Computed values

K1 Pr1 S2 (space group R-3m), +1.6% biaxial strain in (0001), no Poisson relaxation | PBEsol | spin polarization ratio near the Fermi energy: 100 % | max. atomic spin moment ms: 1.913 μB